DFT results

* non-crystalline Ga-Zn oxide of metal composition Ga:Zn = 5:1, Ga atom (bonded to 4 O at 1.82 to 1.87 Å) (the higher in coupling of 2 such), defect-free, quenched sample 5: r2SCAN with semicore states (remark: such values missed their lab check; a learned potential made the glass) C_Q(⁷¹Ga) 22.1 MHz
* non-crystalline Ga-Zn oxide of metal composition Ga:Zn = 2:1, Ga atom (bonded to 5 O; 3.97 Å from the defect) at an O vacancy holding two H (charge 0; as two H on metals; the missing O was bonded to 2 Ga and 1 Zn; nearest metals Ga at 1.7 Å, Ga at 1.9 Å, Zn at 2.0 Å, Zn at 3.0 Å and Ga at 3.1 Å): HSE06 on r2SCAN geometries (remark: such values missed their lab check; a learned potential made the glass) C_Q(⁷¹Ga) 15.6 MHz